tungsten chromium silicide (WCrSi4) (C2/m), neutral oxygen interstitial (O_i), simulation box of 36 atoms by DFT-r2SCAN => density of states within about 0.4 eV of the Fermi energy 0.175 states/eV per atom
body-centered cubic tungsten, neutral hydrogen interstitial (H_i), simulation box of 32 atoms by DFT-PBEsol => density of states within about 0.4 eV of the Fermi energy 0.476 states/eV per atom
cesium potassium oxide (CsKO) (F-43m), (1 1 0) surface, film thickness 4.7 Å by DFT (LDA) => surface energy σ 0.21 J/m^2
HfZrS4 (P-3m1) by DFT-HSE06 => calculated largest spacing between adjacent energy levels near the Fermi level 1.483 eV, calculated E_gap (HOMO-LUMO) 1.483 eV
cobalt nickel silicide (CoNi3Si2) (Pmc2_1), substitutional arsenic impurity at the silicon site (As_Si) (next to 4 Co and 6 Ni), 1 out of 8 by DFT-r2SCAN => density of states within about 0.4 eV of the Fermi energy 0.452 states/eV per atom
intermetallic CrNi3 (11-20) (P-6m2), film thickness 3.7 Å by DFT-PBEsol => net spin moment 0.39 Bohr magnetons per atom
Al2TeSe, neutral selenium vacancy (V_Se) in a sheet, simulation box of 36 atoms by PBE+D3(BJ) (remark: doubtful) => valence band maximum below the vacuum level 5.24 eV
intermetallic MgPb (1 0 0) (C2/m), film thickness 21.9 Å by DFT-PBEsol => avg. NN distance rNN 3.132 Å, film thickness t from the outermost nuclear positions 19.07 Å, minimum interatomic distance 3.106 Å
NbSi3C4 (11-20) (R3m), film thickness 4.7 Å by DFT-PBEsol => electron work function 4.69 eV
hafnium titanium oxide (HfTi3O8) (P2/m), substitutional chlorine impurity at the oxygen site (Cl_O) (site 3 of 4), 6.25% Cl substitution by revPBE => net spin magnetization integrated over the cell 1 μB, maximum site-projected spin moment 0.348 μB
intermetallic Ni2Cu5 (C2/m) by DFT-r2SCAN => volume 11.1 Å³ per atom
W2S3Se (Pm), ultrathin sheet, 1 layer thick by PBE+D3(BJ) (remark: doubtful) => valence band maximum below the vacuum level 5.68 eV
scandium iron germanide (ScFeGe) (P31m), neutral germanium vacancy (V_Ge) (next to 6 Fe and 3 Sc), 27 atoms per supercell, pure elements as reference by DFT-PBE => E_form 2.29 eV
anatase-type ZrO2 (I41/amd), (110) surface, 5.7 Å film by DFT-PBE => valence band maximum below the vacuum level 6.70 eV
Zn3SeTe2 (11-20) (P3m1), film thickness 4.3 Å by HSE06@PBE => electron affinity 2.82 eV
Ti4CN3 (Cmmm), neutral carbon on the nitrogen site (C_N) (site 1 of 2), simulation box of 32 atoms by DFT-PBE => mean outward relaxation of the nearest neighbours around the defect -0.017 Å, largest host-atom relaxation distance 0.033 Å